Simulation summary

At the BEEF-vdW level, hcp elemental ruthenium shows a lattice constant a of 2.730 Å and a lattice constant c of 4.309 Å. When it is measured, a = 2.706, c = 4.282 Å (hcp, 293 K).